Crystal  Symmetry  System  Functional  Mean density of states in a window of roughly ±0.2 eV centred on EF [states/eV per atom]
orthorhombic Ti4MoSi3  Cmmm  pressure: 8 GPa  PBEsol  0.854